Formula & Space group & Functional & Theoretical band gap E$_g$ [eV] & measured \\
\hline
mercury(II) iodide (HgI$_2$) & I$\bar{4}$2d & DD-RSH-CAM with spin-orbit coupling & 2.7 & HgI2 (P42/nmc): band gap = 2.15 eV (298 K) \\
beryllium selenide (BeSe) & P6$_3$/mmc & r2SCAN & 0.8 & BeSe (F-43m): band gap = 4.2 eV \\
Ca$_2$ZrTiO$_6$ & R3 & an optimally tuned hybrid with spin-orbit coupling & 5.6 & - \\
MgZnGeSe4 & I-4 & HSE06 & 2.9 & - \\
Y3ZrC2H4 & P-3m1 & r2SCAN & 0.0 & - \\
PbMg(CO$_3$)$_2$ & R$\bar{3}$ & HSE06 & 5.8 & - \\
Ca3SnSe4 & Pm-3m & HSE06 & 0.3 & - \\
Ti2C & R-3m & r2SCAN+rVV10 & 0.0 & - \\